[r2SCAN+rVV10] amorphous SiO2 with an OH coverage of 4.1 nm⁻², etch step (*O)3Si(OH) + HCl(g) → (*O)3SiCl + H2O(g) (HCl replacing OH), initial d(Si–O) = 1.60, 1.63, 1.64, 1.64 Å at one Si site, 1.45 nm² supercell (remark: one patch of a glass that a learned potential made; one site of one small amorphous model; the surface is metastable, as it has a lower form): ZPVE correction to the activation barrier from the adsorbed state = 0.06 eV, zero-point correction to the apparent activation barrier, measured from the separated reactants = 0.11 eV, ZPE contribution to the adsorption energy of the unreacted adsorbed state = 0.05 eV, zero-point contribution to the reaction energy with reactants and products both at infinite separation = 0.04 eV
[r2SCAN+rVV10] (0001)-oriented β-Si3N4 covered by NH2 and NH species at respective areal densities of 6.0 and 6.0 per nm², etch step (*N)2GeF2 + H2O(g) → (*N)GeF2(OH) + *NH (H2O breaking the Ge-N back bond; once the site has reacted with 1 HF; Ge in place of the reacting Si atom; the site also has a dative bond to *NH2), A_cell = 1.50 nm²: change in zero-point energy from the adsorbed reactant to the transition state = -0.08 eV, ZPE(TS) − ZPE(separated reactants) = 0.03 eV, ZPE(adsorbed reactant state) − ZPE(separated reactants) = 0.1 eV, ΔE_ZPE for forming the product from the separated reactants = 0.11 eV
[r2SCAN+rVV10] otherwise clean Si(001)-2×1, with its top two layers of Ge, reaction Cl* + H* → HCl(g) (recombinative desorption) at neighbouring atoms of two dimers in one row (Ge-Cl and Ge-H), in-plane supercell area 2.36 nm²: zero-point correction to the activation barrier = -0.06 eV
[r2SCAN+rVV10] Si(110) surface with each topmost Si atom bonded to one H atom, etch step (*Si)SiF3 + HF(g) → *SiH + SiF4(g) (HF breaking the last Si-Si back bond; once the site has reacted with 2 HF), A_cell = 1.25 nm²: change in zero-point energy from the adsorbed reactant to the transition state = -0.11 eV, ZPE(TS) − ZPE(separated reactants) = -0.06 eV, ZPE(adsorbed reactant state) − ZPE(separated reactants) = 0.05 eV
[r2SCAN+rVV10] Cl-passivated Si(001)-(2×1) with one C atom immediately below the reaction site, reaction H(g) + Cl* → HCl(g) (abstraction by a radical) at a surface Si atom, in-plane supercell area 2.36 nm²: difference in zero-point energy between the transition state and the adsorbed state = -0.01 eV, ΔZPE of the transition state relative to the separated reactants = 0.02 eV, change in the pre-reaction adsorption energy on including ZPE = 0.03 eV, ΔE_ZPE of the overall reaction, from separated reactants to separated products = 0.13 eV
[r2SCAN+rVV10] GaN(10-10) surface without adsorbates, reaction HfCl4 → HfCl3* + Cl* (dissociative adsorption), in-plane supercell area 0.99 nm²: difference in zero-point energy between the transition state and the adsorbed state = -0.01 eV, ΔZPE of the transition state relative to the separated reactants = 0.02 eV, change in the pre-reaction adsorption energy on including ZPE = 0.03 eV, difference in zero-point energy between the product and the separated reactants (product minus reactants) = 0.02 eV
[r2SCAN+rVV10] chlorinated rutile TiO2(110) surface with 2.6 terminal and 2.6 bridging Cl atoms per nm², etch step *TiCl2 + *O + HF(g) + HF(g) → *TiCl2-F + *O-H + HF(g) (HF splitting its H-F bond over TiCl2 and O, with a second HF as the proton's relay), starting coordination of one Ti at the site: 4 O at 1.83, 1.84, 1.96, 2.01 Å + 2 Cl at 2.47, 2.50 Å, A_cell = 1.15 nm² (remark: includes the strain of a crowded layer; sensitive to the slab's thickness; the saddle covers only a later part of the step): ZPVE correction to the activation barrier from the adsorbed state = 0.04 eV, zero-point correction to the apparent activation barrier, measured from the separated reactants = 0.15 eV
[r2SCAN+rVV10] otherwise H-covered Ge(001) with a (2×1) reconstruction, reaction AsH3(g) → AsH2* + H* (dissociative adsorption) at the two atoms of one dimer (bare Ge and bare Ge), in-plane supercell area 2.56 nm²: difference in zero-point energy between the transition state and the adsorbed state = -0.09 eV, ΔZPE of the transition state relative to the separated reactants = -0.03 eV, change in the pre-reaction adsorption energy on including ZPE = 0.06 eV, difference in zero-point energy between the product and the separated reactants (product minus reactants) = 0.04 eV
[r2SCAN+rVV10] Re(0001) with a terrace F density of 3.8 per nm², etch step *ReF2 + *F → ReF3(g) (the Re is an adatom, and takes F from the terrace), 1.05 nm² slab cell: zero-point correction to the activation barrier = -0.01 eV
[r2SCAN+rVV10] amorphous InGaZnO4 with 6.9 OH per nm², reaction O-BCl2* + H2O → O-BCl(OH)* + HCl (co-reactant's ligand exchange; following O-H* + BCl3 → O-BCl2* + HCl; the grafted B is bonded to one O and one OH of the surface), 1.16 nm² cell (remark: one patch of a glass that a learned potential made; the saddle covers only part of the step; the saddle may be that of another motion): difference in zero-point energy between the transition state and the adsorbed state = -0.03 eV, ΔZPE of the transition state relative to the separated reactants = 0.09 eV
[r2SCAN+rVV10] bare monoclinic HfO2(-111), reaction HfCl3* → HfCl2* + Cl* (further dissociation; following HfCl4 → HfCl3* + Cl*; the grafted Hf is bonded to two O of the surface), 1.31 nm² cell: ZPE(TS) − ZPE(initial state of the path) = 0.00 eV
[r2SCAN+rVV10] H-passivated AlN(000-1), reaction H(g) + H* → H2(g) (abstraction by a radical) at a surface N atom, 75% H coverage of the top-layer atoms, lateral cell area 1.00 nm²: difference in zero-point energy between the transition state and the adsorbed state = -0.05 eV, ΔZPE of the transition state relative to the separated reactants = -0.04 eV, change in the pre-reaction adsorption energy on including ZPE = 0.00 eV, ΔE_ZPE of the overall reaction, from separated reactants to separated products = -0.04 eV